Relaxed structures from a DFT study of Mn at the Σ9 (221)[1-10] symmetric tilt grain boundary in bcc Mo

They can include metastable forms and reference structures, such as a clean host or a free molecule. Learned potentials proposed many of the starting structures, and made any amorphous part.

A periodic cell (1 Mn and 143 Mo atoms, net moment 3.6 μB), relaxed in r2SCAN with the first 21 atoms held:
144
Lattice="6.6838 6.6838 0 -6.6838 6.6838 0 0 0 25.7116" pbc="T T T"
Mo -2.228 5.874 0.525
Mo 2.228 5.874 0.525
Mo 0 12.558 0.525
Mo 0 4.36 0.55
Mo -2.228 11.044 0.55
Mo 2.228 11.044 0.55
Mo -2.228 2.847 0.97
Mo 2.228 2.847 0.97
Mo 0 9.531 0.97
Mo 0 1.44 1.784
Mo -2.228 8.124 1.784
Mo 2.228 8.124 1.784
Mo -2.228 5.255 23.908
Mo 2.228 5.255 23.908
Mo 0 11.939 23.908
Mo -4.456 6.87 24.622
Mo 0 6.87 24.622
Mo 4.456 6.87 24.622
Mo 0 1.664 24.924
Mo -2.228 8.348 24.924
Mo 2.228 8.348 24.924
Mo -4.455 6.614 2.278
Mo 0 6.614 2.278
Mo 4.456 6.614 2.277
Mo -2.228 5.05 2.838
Mo 2.228 5.05 2.838
Mo -0.001 11.734 2.838
Mo 0 3.602 3.25
Mo -2.228 10.286 3.249
Mo 2.228 10.286 3.25
Mo -4.456 8.805 3.805
Mo -0.001 8.806 3.805
Mo 4.457 8.806 3.805
Mo -0.001 0.653 4.366
Mo -2.228 7.337 4.367
Mo 2.227 7.337 4.366
Mo -4.456 5.835 4.875
Mo 0 5.835 4.876
Mo 4.456 5.835 4.876
Mo -2.229 4.344 5.392
Mo 2.228 4.344 5.39
Mo -0.001 11.028 5.392
Mo 0 2.86 5.92
Mo -2.228 9.544 5.92
Mo 2.228 9.544 5.918
Mo -4.457 8.062 6.441
Mo -0.001 8.063 6.44
Mo 4.454 8.063 6.44
Mo -2.228 6.571 6.975
Mo 2.228 6.571 6.975
Mo 0 13.255 6.975
Mo -4.455 5.088 7.504
Mo 0.002 5.088 7.498
Mo 4.455 5.088 7.499
Mo -2.227 3.596 8.015
Mo 2.228 3.598 8.014
Mo -0.002 10.28 8.014
Mo 0 2.12 8.536
Mo -2.229 8.805 8.536
Mo 2.228 8.806 8.533
Mo -4.456 7.311 9.072
Mo -0.001 7.309 9.075
Mo 4.457 7.309 9.076
Mo -2.224 5.827 9.59
Mo 2.228 5.831 9.592
Mo -0.004 12.511 9.59
Mo 2.228 11.04 10.138
Mo 0.002 4.354 10.154
Mo -2.23 11.038 10.154
Mo -2.23 2.869 10.646
Mo 2.228 2.871 10.644
Mo 0 9.553 10.646
Mo 0 1.445 11.056
Mo -2.226 8.129 11.056
Mo 2.228 8.123 11.055
Mo -4.455 6.52 11.718
Mo -0.002 6.512 11.742
Mo 4.459 6.512 11.743
Mo -2.222 5.034 12.078
Mo 2.228 5.041 12.075
Mo -0.005 11.718 12.077
Mo 0.015 0.782 13.381
Mo -2.178 2.273 13.399
Mo 2.228 2.308 13.408
Mo -2.243 7.464 13.381
Mo 2.228 7.508 13.39
Mo -0.052 8.956 13.397
Mn 2.227 10.549 13.576
Mo 0.01 3.816 13.845
Mo -2.239 10.5 13.846
Mo 2.227 5.226 14.641
Mo -2.202 5.221 14.67
Mo -0.028 11.905 14.668
Mo -4.456 6.708 15.131
Mo -0.002 6.742 15.134
Mo 4.457 6.742 15.134
Mo 0.012 1.618 15.697
Mo -2.241 8.301 15.697
Mo 2.227 8.313 15.703
Mo -2.234 3.065 16.111
Mo 2.227 3.063 16.117
Mo 0.006 9.748 16.11
Mo 0.009 4.549 16.666
Mo 4.446 4.548 16.665
Mo -4.457 4.551 16.661
Mo -2.223 6.017 17.228
Mo 2.227 6.026 17.213
Mo -0.008 12.701 17.228
Mo -4.457 7.523 17.734
Mo -0.006 7.522 17.734
Mo 4.46 7.522 17.734
Mo -0.003 2.33 18.249
Mo -2.228 9.015 18.249
Mo 2.227 9.013 18.255
Mo -2.225 3.815 18.777
Mo 2.227 3.813 18.783
Mo -0.004 10.498 18.777
Mo -4.457 5.298 19.293
Mo 0.005 5.3 19.299
Mo 4.449 5.3 19.299
Mo 0 0.107 19.835
Mo -2.229 6.791 19.835
Mo 2.227 6.794 19.834
Mo -4.456 8.275 20.355
Mo -0.001 8.276 20.358
Mo 4.457 8.276 20.357
Mo -0.002 3.086 20.874
Mo -2.227 9.77 20.874
Mo 2.227 9.772 20.871
Mo -2.23 4.565 21.387
Mo 2.227 4.562 21.391
Mo 0 11.249 21.387
Mo -4.457 6.064 21.94
Mo -0.001 6.064 21.938
Mo 4.455 6.064 21.937
Mo -0.001 0.858 22.448
Mo -2.229 7.542 22.447
Mo 2.227 7.542 22.447
Mo -2.23 2.339 23.013
Mo 2.227 2.34 23.013
Mo 0.001 9.023 23.014
Mo -0.003 3.825 23.495
Mo -2.228 10.509 23.495
Mo 2.227 10.509 23.494

A slab (1 Mn and 144 Mo atoms, net moment 3.7 μB), relaxed in r2SCAN with the first 21 atoms held:
145
Lattice="6.6838 6.6838 0 -6.6838 6.6838 0 0 0 37.46" pbc="T T F"
Mo -2.228 5.254 17.166
Mo 2.228 5.254 17.166
Mo 0 11.938 17.166
Mo -4.456 6.879 17.912
Mo 0 6.879 17.912
Mo 4.456 6.879 17.912
Mo 0 1.674 18.195
Mo -2.228 8.359 18.195
Mo 2.228 8.358 18.195
Mo 0 4.345 19.529
Mo -2.228 5.859 19.489
Mo 2.228 5.86 19.489
Mo -2.228 11.029 19.529
Mo 2.228 11.029 19.529
Mo 0 12.543 19.489
Mo -2.228 2.831 19.951
Mo 2.228 2.831 19.951
Mo 0 9.515 19.951
Mo 0 1.417 20.765
Mo -2.228 8.102 20.765
Mo 2.228 8.101 20.765
Mo 0 0.928 6.493
Mo -2.228 7.612 6.494
Mo 2.228 7.612 6.493
Mo -2.228 2.349 6.951
Mo 2.228 2.35 6.951
Mo 0 9.033 6.951
Mo 0 3.864 7.423
Mo -2.228 10.548 7.424
Mo 2.228 10.548 7.424
Mo -2.228 5.33 7.858
Mo 2.228 5.33 7.858
Mo 0 12.014 7.858
Mo -4.456 6.792 8.299
Mo 0 6.792 8.299
Mo 4.456 6.791 8.299
Mo 0 1.588 8.868
Mo -2.228 8.272 8.868
Mo 2.228 8.272 8.868
Mo -2.228 3.065 9.406
Mo 2.228 3.065 9.406
Mo 0 9.749 9.406
Mo -4.456 4.556 9.911
Mo 0 4.556 9.911
Mo 4.456 4.556 9.911
Mo -2.228 6.049 10.45
Mo 2.228 6.049 10.45
Mo 0 12.733 10.45
Mo -4.456 7.539 10.977
Mo 0 7.539 10.977
Mo 4.456 7.539 10.977
Mo 0 2.344 11.538
Mo -2.228 9.028 11.538
Mo 2.228 9.028 11.538
Mo -2.228 3.833 12.051
Mo 2.228 3.833 12.051
Mo 0 10.517 12.051
Mo -4.456 5.326 12.56
Mo 0 5.326 12.56
Mo 4.456 5.326 12.56
Mo 0 0.123 13.098
Mo -2.228 6.807 13.098
Mo 2.228 6.807 13.098
Mo -4.456 8.284 13.627
Mo 0 8.284 13.627
Mo 4.456 8.284 13.627
Mo 0 3.094 14.129
Mo -2.228 9.778 14.129
Mo 2.228 9.778 14.129
Mo -2.228 4.568 14.645
Mo 2.228 4.568 14.645
Mo 0 11.252 14.645
Mo -4.456 6.059 15.197
Mo 0 6.059 15.197
Mo 4.456 6.059 15.197
Mo 0 0.858 15.712
Mo -2.228 7.542 15.712
Mo 2.228 7.541 15.712
Mo -2.228 2.338 16.265
Mo 2.228 2.338 16.265
Mo 0 9.022 16.265
Mo 0 3.828 16.749
Mo -2.228 10.512 16.749
Mo 2.228 10.511 16.749
Mo -4.457 6.592 21.271
Mo 0.001 6.592 21.271
Mo 4.456 6.59 21.269
Mo -2.228 5.027 21.812
Mo 2.228 5.026 21.812
Mo 0 11.71 21.812
Mo 0.001 3.575 22.232
Mo -2.228 10.258 22.231
Mo 2.228 10.259 22.232
Mo -4.455 8.779 22.796
Mo 0 8.779 22.796
Mo 4.456 8.78 22.789
Mo -2.228 7.313 23.35
Mo 0 0.631 23.352
Mo 2.228 7.315 23.352
Mo -4.456 5.811 23.848
Mo 0.001 5.811 23.848
Mo 4.456 5.814 23.847
Mo -2.227 4.325 24.365
Mo 2.228 4.326 24.366
Mo 0.001 11.01 24.366
Mo -0.003 2.846 24.898
Mo -2.227 9.536 24.902
Mo 2.232 9.53 24.898
Mo -4.454 8.044 25.414
Mo 0 8.044 25.414
Mo 4.457 8.041 25.424
Mo 2.226 6.55 25.936
Mo -2.227 6.556 25.931
Mo 0.003 13.233 25.936
Mo -4.456 5.061 26.486
Mo 0.002 5.061 26.486
Mo 4.457 5.067 26.481
Mo -2.227 3.577 27.02
Mo 2.216 3.567 27.014
Mo 0.014 10.251 27.014
Mo -2.227 8.77 27.539
Mo 0.006 2.083 27.556
Mo 2.224 8.767 27.556
Mo 4.457 7.291 28.049
Mo -4.455 7.272 28.064
Mo 0.001 7.272 28.064
Mo -2.227 5.786 28.581
Mo 2.227 5.8 28.599
Mo 0.003 12.484 28.599
Mo -2.227 11.018 29.066
Mo -0.006 4.308 29.172
Mo 2.236 10.992 29.172
Mo -2.227 2.832 29.606
Mo 2.236 2.867 29.654
Mo -0.007 9.551 29.654
Mo -0.003 1.38 30.051
Mo -2.227 8.035 30.061
Mo 2.233 8.064 30.051
Mo 4.457 6.501 30.545
Mo -4.443 6.579 30.522
Mo -0.011 6.579 30.522
Mo -2.227 5.148 30.956
Mo 2.223 5.141 31.001
Mo 0.007 11.825 31.001
Mn -2.227 10.287 31.605

A slab (1 Mn and 143 Mo atoms, net moment 3.6 μB), relaxed in r2SCAN with the first 21 atoms held:
144
Lattice="6.6838 6.6838 0 -6.6838 6.6838 0 0 0 37.46" pbc="T T F"
Mo -2.228 5.254 17.166
Mo 2.228 5.254 17.166
Mo 0 11.938 17.166
Mo -4.456 6.879 17.912
Mo 0 6.879 17.912
Mo 4.456 6.879 17.912
Mo 0 1.674 18.195
Mo -2.228 8.359 18.195
Mo 2.228 8.358 18.195
Mo 0 4.345 19.529
Mo -2.228 5.859 19.489
Mo 2.228 5.86 19.489
Mo -2.228 11.029 19.529
Mo 2.228 11.029 19.529
Mo 0 12.543 19.489
Mo -2.228 2.831 19.951
Mo 2.228 2.831 19.951
Mo 0 9.515 19.951
Mo 0 1.417 20.765
Mo -2.228 8.102 20.765
Mo 2.228 8.101 20.765
Mo 0 0.929 6.494
Mo -2.228 7.613 6.494
Mo 2.228 7.613 6.494
Mo -2.228 2.351 6.952
Mo 2.228 2.351 6.952
Mo 0 9.035 6.952
Mo 0 3.865 7.424
Mo -2.228 10.549 7.424
Mo 2.228 10.549 7.424
Mo -2.228 5.331 7.859
Mo 2.228 5.331 7.859
Mo 0 12.015 7.859
Mo -4.456 6.793 8.299
Mo 0 6.792 8.299
Mo 4.456 6.793 8.299
Mo 0 1.589 8.868
Mo -2.228 8.273 8.868
Mo 2.228 8.273 8.868
Mo -2.228 3.066 9.406
Mo 2.228 3.066 9.406
Mo 0 9.75 9.406
Mo -4.456 4.557 9.911
Mo 0 4.557 9.911
Mo 4.456 4.557 9.911
Mo -2.228 6.05 10.45
Mo 2.228 6.05 10.45
Mo 0 12.734 10.45
Mo -4.456 7.539 10.977
Mo 0 7.539 10.977
Mo 4.456 7.54 10.977
Mo 0 2.345 11.538
Mo -2.228 9.029 11.538
Mo 2.228 9.029 11.538
Mo -2.228 3.833 12.051
Mo 2.228 3.834 12.051
Mo 0 10.517 12.051
Mo -4.456 5.326 12.559
Mo 0 5.326 12.559
Mo 4.456 5.326 12.559
Mo 0 0.123 13.098
Mo -2.228 6.807 13.098
Mo 2.228 6.807 13.098
Mo -4.456 8.284 13.627
Mo 0 8.284 13.627
Mo 4.456 8.284 13.627
Mo 0 3.094 14.129
Mo -2.228 9.778 14.129
Mo 2.228 9.778 14.129
Mo -2.228 4.568 14.644
Mo 2.228 4.568 14.644
Mo 0 11.252 14.644
Mo -4.456 6.059 15.197
Mo 0 6.059 15.197
Mo 4.456 6.059 15.197
Mo 0 0.859 15.712
Mo -2.228 7.542 15.711
Mo 2.228 7.542 15.711
Mo -2.228 2.339 16.264
Mo 2.228 2.339 16.264
Mo 0 9.022 16.264
Mo 0 3.828 16.748
Mo -2.228 10.511 16.748
Mo 2.228 10.511 16.748
Mo -4.453 6.59 21.261
Mo 0 6.592 21.265
Mo 4.454 6.59 21.261
Mo -2.231 5.026 21.814
Mo 2.232 5.026 21.814
Mo 0 11.71 21.815
Mo 0 3.578 22.228
Mo -2.225 10.259 22.229
Mo 2.225 10.259 22.228
Mo -4.457 8.778 22.796
Mo 0 8.777 22.794
Mo 4.457 8.778 22.796
Mo 0 0.631 23.335
Mo -2.227 7.313 23.347
Mo 2.227 7.313 23.347
Mo 0 5.805 23.843
Mo -4.461 5.813 23.855
Mo 4.461 5.813 23.855
Mo -2.23 4.324 24.358
Mo 2.23 4.324 24.358
Mo 0 11.01 24.368
Mo 0 2.835 24.907
Mo -2.228 9.532 24.894
Mo 2.228 9.532 24.894
Mo -4.459 8.037 25.409
Mo 0 8.046 25.417
Mo 4.459 8.037 25.409
Mo -2.225 6.55 25.929
Mo 2.225 6.55 25.929
Mo 0 13.227 25.963
Mo -4.452 5.054 26.487
Mo 0 5.052 26.476
Mo 4.452 5.054 26.487
Mo -2.235 3.566 27.017
Mo 2.235 3.566 27.017
Mo 0 10.249 27.017
Mo -2.242 8.764 27.54
Mo 2.242 8.764 27.54
Mo 0 2.087 27.55
Mo -4.444 7.27 28.061
Mo 0 7.269 28.054
Mo 4.444 7.27 28.061
Mo -2.222 5.787 28.581
Mo 2.222 5.787 28.581
Mo 0 12.495 28.582
Mo 0 4.292 29.146
Mo -2.186 11.01 29.181
Mo 2.186 11.01 29.18
Mo -2.225 2.862 29.6
Mo 2.225 2.862 29.6
Mo 0 9.495 29.569
Mo -2.242 8.089 30.044
Mo 2.242 8.089 30.044
Mo 0 1.321 30.057
Mo 0 6.539 30.496
Mo -4.365 6.609 30.503
Mo 4.365 6.609 30.503
Mo -2.225 5.122 30.955
Mo 2.225 5.122 30.955
Mn 0 11.812 31.134

A slab (1 Mn and 143 Mo atoms, net moment 3.5 μB), relaxed in r2SCAN with the first 21 atoms held:
144
Lattice="6.6838 6.6838 0 -6.6838 6.6838 0 0 0 37.46" pbc="T T F"
Mo -2.228 5.254 17.166
Mo 2.228 5.254 17.166
Mo 0 11.938 17.166
Mo -4.456 6.879 17.912
Mo 0 6.879 17.912
Mo 4.456 6.879 17.912
Mo 0 1.674 18.195
Mo -2.228 8.359 18.195
Mo 2.228 8.358 18.195
Mo 0 4.345 19.529
Mo -2.228 5.859 19.489
Mo 2.228 5.86 19.489
Mo -2.228 11.029 19.529
Mo 2.228 11.029 19.529
Mo 0 12.543 19.489
Mo -2.228 2.831 19.951
Mo 2.228 2.831 19.951
Mo 0 9.515 19.951
Mo 0 1.417 20.765
Mo -2.228 8.102 20.765
Mo 2.228 8.101 20.765
Mo 0 0.93 6.494
Mo -2.228 7.614 6.494
Mo 2.228 7.613 6.494
Mo -2.228 2.35 6.952
Mo 2.228 2.35 6.952
Mo 0 9.034 6.952
Mo 0 3.865 7.424
Mo -2.228 10.549 7.424
Mo 2.228 10.549 7.424
Mo -2.228 5.331 7.859
Mo 2.228 5.331 7.858
Mo 0 12.015 7.859
Mo -4.456 6.792 8.299
Mo 0 6.792 8.299
Mo 4.456 6.792 8.299
Mo 0 1.589 8.868
Mo -2.228 8.272 8.868
Mo 2.228 8.272 8.868
Mo -2.228 3.066 9.406
Mo 2.228 3.066 9.406
Mo 0 9.75 9.406
Mo -4.456 4.557 9.911
Mo 0 4.557 9.911
Mo 4.456 4.557 9.911
Mo -2.228 6.05 10.45
Mo 2.228 6.05 10.45
Mo 0 12.734 10.45
Mo -4.456 7.539 10.977
Mo 0 7.539 10.977
Mo 4.456 7.539 10.977
Mo 0 2.345 11.538
Mo -2.228 9.029 11.538
Mo 2.228 9.028 11.538
Mo -2.228 3.833 12.051
Mo 2.228 3.833 12.051
Mo 0 10.517 12.051
Mo -4.456 5.326 12.559
Mo 0 5.326 12.559
Mo 4.456 5.326 12.559
Mo 0 0.123 13.098
Mo -2.228 6.807 13.098
Mo 2.228 6.807 13.099
Mo -4.456 8.284 13.627
Mo 0 8.284 13.627
Mo 4.456 8.284 13.627
Mo 0 3.094 14.129
Mo -2.228 9.778 14.129
Mo 2.228 9.778 14.129
Mo -2.228 4.568 14.644
Mo 2.228 4.568 14.645
Mo 0 11.252 14.644
Mo -4.456 6.059 15.197
Mo 0 6.059 15.197
Mo 4.456 6.059 15.197
Mo 0 0.858 15.712
Mo -2.228 7.542 15.712
Mo 2.228 7.542 15.712
Mo -2.228 2.339 16.264
Mo 2.228 2.339 16.264
Mo 0 9.023 16.264
Mo 0 3.827 16.748
Mo -2.228 10.512 16.748
Mo 2.228 10.512 16.747
Mo -4.456 6.594 21.265
Mo 0 6.594 21.265
Mo 4.456 6.593 21.265
Mo -2.229 5.028 21.814
Mo 2.228 5.027 21.814
Mo 0.001 11.711 21.814
Mo 0.002 3.576 22.23
Mo -2.23 10.26 22.23
Mo 2.228 10.261 22.222
Mo -4.456 8.778 22.794
Mo 0.002 8.781 22.799
Mo 4.454 8.781 22.799
Mo -0.002 0.629 23.346
Mo -2.226 7.313 23.346
Mo 2.228 7.316 23.352
Mo 0 5.811 23.846
Mo 4.456 5.811 23.846
Mo -4.456 5.808 23.851
Mo -2.229 4.324 24.361
Mo 2.228 4.331 24.368
Mo 0.002 11.008 24.361
Mo 0.007 2.847 24.899
Mo -2.235 9.531 24.899
Mo 2.228 9.529 24.912
Mo -4.456 8.036 25.405
Mo -0.004 8.041 25.414
Mo 4.46 8.041 25.414
Mo -2.22 6.551 25.938
Mo 2.228 6.552 25.929
Mo -0.007 13.235 25.938
Mo -4.456 5.063 26.479
Mo -0.002 5.065 26.486
Mo 4.458 5.065 26.486
Mo -2.219 3.566 27.017
Mo 2.228 3.573 27.022
Mo -0.009 10.249 27.017
Mo 0.014 2.079 27.543
Mo -2.241 8.762 27.543
Mo 2.228 8.773 27.519
Mo -4.456 7.269 28.05
Mo 0.019 7.28 28.084
Mo 4.437 7.28 28.084
Mo -2.244 5.791 28.586
Mo 2.228 5.808 28.588
Mo 0.016 12.475 28.586
Mo 2.228 10.945 29.131
Mo -0.002 4.317 29.164
Mo -2.226 11.001 29.164
Mo -2.163 2.875 29.59
Mo 2.228 2.859 29.614
Mo -0.065 9.559 29.59
Mo 0.014 1.386 30.047
Mo -2.241 8.07 30.047
Mn 2.228 8.1 30.192
Mo -0.067 6.526 30.51
Mo 4.523 6.527 30.51
Mo -4.456 6.551 30.503
Mo 2.228 5.204 30.942
Mo -2.259 5.113 30.966
Mo 0.031 11.797 30.966

A slab (1 Mn and 143 Mo atoms, net moment 3.6 μB), relaxed in r2SCAN with the first 21 atoms held:
144
Lattice="6.6838 6.6838 0 -6.6838 6.6838 0 0 0 37.46" pbc="T T F"
Mo -2.228 5.254 17.166
Mo 2.228 5.254 17.166
Mo 0 11.938 17.166
Mo -4.456 6.879 17.912
Mo 0 6.879 17.912
Mo 4.456 6.879 17.912
Mo 0 1.674 18.195
Mo -2.228 8.359 18.195
Mo 2.228 8.358 18.195
Mo 0 4.345 19.529
Mo -2.228 5.859 19.489
Mo 2.228 5.86 19.489
Mo -2.228 11.029 19.529
Mo 2.228 11.029 19.529
Mo 0 12.543 19.489
Mo -2.228 2.831 19.951
Mo 2.228 2.831 19.951
Mo 0 9.515 19.951
Mo 0 1.417 20.765
Mo -2.228 8.102 20.765
Mo 2.228 8.101 20.765
Mn 2.228 7.606 6.331
Mo 0.002 0.92 6.509
Mo -2.229 7.604 6.509
Mo 2.228 2.333 6.971
Mo -2.135 2.401 6.962
Mo -0.092 9.084 6.962
Mo -0.013 3.884 7.422
Mo 2.228 10.484 7.41
Mo -2.214 10.568 7.422
Mo -2.231 5.34 7.866
Mo 2.228 5.289 7.898
Mo 0.004 12.024 7.866
Mo -4.456 6.773 8.32
Mo 0.041 6.807 8.287
Mo 4.416 6.807 8.287
Mo 0.007 1.585 8.885
Mo -2.234 8.269 8.885
Mo 2.228 8.291 8.886
Mo -2.215 3.068 9.407
Mo 2.228 3.067 9.415
Mo -0.012 9.752 9.407
Mo -4.456 4.565 9.912
Mo -0.014 4.558 9.924
Mo 4.47 4.558 9.924
Mo -2.22 6.048 10.452
Mo 2.228 6.048 10.453
Mo -0.007 12.732 10.452
Mo -4.456 7.533 10.988
Mo -0.004 7.535 10.977
Mo 4.46 7.535 10.977
Mo 0.004 2.347 11.542
Mo -2.231 9.03 11.542
Mo 2.228 9.026 11.506
Mo 2.228 3.839 12.048
Mo -2.232 3.83 12.056
Mo 0.004 10.514 12.056
Mo -4.456 5.315 12.552
Mo 0 5.327 12.566
Mo 4.456 5.327 12.566
Mo -0.002 0.124 13.104
Mo -2.226 6.808 13.104
Mo 2.228 6.808 13.094
Mo -4.456 8.28 13.632
Mo 0.006 8.287 13.62
Mo 4.45 8.287 13.62
Mo 0.001 3.095 14.132
Mo -2.228 9.779 14.132
Mo 2.228 9.779 14.143
Mo -2.23 4.569 14.644
Mo 2.228 4.568 14.647
Mo 0.002 11.253 14.644
Mo -4.456 6.065 15.199
Mo 0.002 6.062 15.2
Mo 4.454 6.062 15.199
Mo -0.003 0.858 15.711
Mo -2.224 7.542 15.711
Mo 2.228 7.543 15.711
Mo -2.226 2.338 16.275
Mo 2.228 2.34 16.27
Mo -0.002 9.022 16.275
Mo 0 3.828 16.748
Mo -2.227 10.512 16.748
Mo 2.228 10.513 16.747
Mo -4.456 6.59 21.269
Mo 0 6.59 21.269
Mo 4.456 6.59 21.269
Mo -2.228 5.025 21.813
Mo 2.228 5.025 21.813
Mo 0.001 11.709 21.813
Mo 0 3.574 22.231
Mo -2.228 10.258 22.231
Mo 2.228 10.258 22.23
Mo -4.455 8.777 22.796
Mo 0 8.777 22.796
Mo 4.456 8.777 22.796
Mo 0 0.628 23.35
Mo -2.227 7.312 23.35
Mo 2.228 7.312 23.35
Mo -4.455 5.81 23.847
Mo 0.001 5.81 23.847
Mo 4.456 5.81 23.847
Mo -2.227 4.324 24.363
Mo 2.228 4.324 24.363
Mo 0.001 11.008 24.363
Mo 0.001 2.847 24.899
Mo -2.227 9.531 24.899
Mo 2.229 9.531 24.899
Mo -4.455 8.041 25.414
Mo 0.001 8.041 25.414
Mo 4.457 8.041 25.414
Mo -2.227 6.548 25.931
Mo 2.229 6.548 25.931
Mo 0.001 13.232 25.931
Mo -4.455 5.059 26.486
Mo 0.001 5.059 26.486
Mo 4.457 5.059 26.486
Mo -2.227 3.568 27.018
Mo 2.229 3.568 27.018
Mo 0.001 10.252 27.018
Mo 0.001 2.08 27.551
Mo -2.227 8.764 27.551
Mo 2.229 8.764 27.551
Mo -4.455 7.269 28.061
Mo 0.001 7.269 28.061
Mo 4.457 7.269 28.061
Mo -2.227 5.793 28.597
Mo 2.229 5.793 28.597
Mo 0.001 12.477 28.597
Mo 0.001 4.311 29.167
Mo -2.227 10.995 29.167
Mo 2.229 10.995 29.168
Mo -2.227 2.854 29.606
Mo 2.229 2.854 29.606
Mo 0.001 9.538 29.606
Mo 0.001 1.387 30.042
Mo -2.227 8.071 30.042
Mo 2.229 8.07 30.042
Mo -4.455 6.559 30.513
Mo 0.001 6.559 30.513
Mo 4.457 6.559 30.513
Mo -2.227 5.132 30.969
Mo 2.229 5.132 30.969
Mo 0.001 11.816 30.969
